Formula, Space group, System, Theory, Remark, Result, experiment
ZnHg2STe2, P3m1, -, HSE06, doubtful: it includes the strain energy of another functional's geometry, formation enthalpy -0.32 eV atom⁻¹, -
orthorhombic Zn3HgS3Se, #38, -, PBEsol, doubtful, static dielectric constant ε_0 11.9, -
Cd2SnCuO4, Imm2, -, r²SCAN, -, formation enthalpy -0.94 eV atom⁻¹, -
Sr2Mn4GaSi3, Amm2, -, HSE06, -, magnetic moment per atom 1.45 μB/atom, -
MnPt3, P63/mmc, -, OFR2, -, magnetic moment per atom 1.10 μB/atom, "MnPt3 (Cu3Au type, Pm-3m): saturation moment per atom = 1.03 μB (77 K)"
rhombohedral ScCuO3, #167, -, OFR2, doubtful: it includes the strain energy of another functional's geometry, formation enthalpy -1.96 eV atom⁻¹, -
tetragonal Co4Al3Si, #123, P = 10 GPa, optPBE-vdW, -, calculated VBM–CBM gap 0.00 eV, -
monoclinic Na6H4ClF, #12, -, GW (G0W0 from r²SCAN), -, "calculated direct gap E_g,dir 6.671 eV", -
monoclinic C2N2O6S2, #15, P = 6 GPa, mBEEF, -, CBM effective mass 2.91 m_0, -
tetragonal Sb3Cl14Br, #87, -, HSE06, -, volume 32.3 A^3/atom, -
monoclinic Ta2Mo5, #12, -, r²SCAN, -, "density of states N(E) averaged over approximately E_F ± 0.2 eV 0.477 states/eV per atom; isotropic shear modulus μ (Hill approximation) 111.7 GPa; isotropic Young's modulus in the Voigt–Reuss–Hill (VRH) scheme 292.4 GPa; ν (Hill average) 0.308; polycrystalline longitudinal sound velocity 5.726 km s⁻¹; speed of sound (shear waves, polycrystal) 3.013 km s⁻¹", -
Pt2CoNiAl6, Pm, +4.5% biaxial strain in the (001) plane, WC, -, density of states N(E) averaged over approximately E_F ± 0.2 eV 0.317 states/eV per atom, -